{"compound": "bare IrO2(110)", "system": "surface O atom (bonded to 3 Ir; 3.2 Å below the surface's top heavy atom; one of 6 alike)", "method": "r2SCAN+rVV10", "remark": "the thin slab distorts", "shortest O–Ir bond length [Å]": 1.92, "longest O-Ir bond distance [Å]": 2.00}
{"compound": "bare Ir(111)", "system": "O atom (bonded to 3 Ir of the surface) of reacted RuO4 (split into O3Ru (on Ir) and O (on Ir)), coverage 0.98 per nm²", "method": "r2SCAN+rVV10", "remark": "other products may be lower", "minimum adsorbate–substrate bond length d(O–Ir) [Å]": 2.02, "longest O–Ir(surf) bond length [Å]": 2.07, "height above the topmost non-hydrogen atom of the adsorbate-free surface [Å]": 1.3}